Q: What does the study of doping limits (r2SCAN, against HSE06's band edges) give for trigonal SrBiSbO6 (space group P312)?
A: The VBM-referenced Fermi energy at the hole-doping limit is 1.68 eV and the n-type doping limit below the conduction band minimum is -0.85 eV.

Task: estimate the the study of doping limits (r2SCAN+rVV10, against HSE06's band edges) result for Ta3TeBr7 (space group P3m1).
Answer: VBM-referenced Fermi energy at the hole-doping limit -0.15 eV and n-type doping limit below the conduction band minimum -0.01 eV

Q: What does the study of doping limits (r2SCAN, against HSE06's band edges) give for rhombohedral barium yttrium bismuth oxide (Ba2YBiO6) (space group R-3)?
A: The VBM-referenced Fermi energy at the hole-doping limit is 1.15 eV and the n-type doping limit below the conduction band minimum is 0.58 eV.

Q: What does the study of doping limits (r2SCAN, against HSE06's band edges) give for orthorhombic neodymium palladium oxide (Nd2PdO4) (space group Cmce)?
A: The VBM-referenced Fermi energy at the hole-doping limit is 0.65 eV and the n-type doping limit below the conduction band minimum is -0.43 eV.